Calculated properties

- α-cristobalite SiO2(101) with single silanols (one OH per surface Si) at 4.9 per nm², reaction O-SiH2Me* + O3 → O-SiH2(OOOMe)* (oxidant's insertion; following O-H* + SiH3Me → O-SiH2Me* + H2; the grafted Si is bonded to one O of the surface), A = 1.63 nm² per surface cell: rev-vdW-DF2//r²SCAN+rVV10 (remark: not checked against measurements; a lower path may exist; one determinant describes ozone poorly) activation energy from the adsorbed state 0.74 eV, apparent barrier referenced to separated reactants 0.49 eV, reverse barrier 3.24 eV, overall reaction barrier, maximum energy rise from any state to a subsequent state 0.74 eV
- Si(100)-(2×1), with one OH and one H on each dimer, and every OH on the same side of the row, reaction O-H* + O-Ti(NMe2)3* → (O)2Ti(NMe2)2* + HNMe2 (later ligand exchange; following O-H* + Ti(NMe2)4 → O-Ti(NMe2)3* + HNMe2; the grafted Ti is bonded to one O of the surface), 1.18 nm² cell: HSE06-D3(BJ)//r²SCAN+rVV10 (remark: r2SCAN+rVV10 missed its lab check on barriers; may be largely strain; the saddle covers only part of the step) Ea 0.31 eV, E(TS) − E(adsorbed products) 0.69 eV, overall activation energy (maximum energy increase from any state to any later state, including desorption) 0.38 eV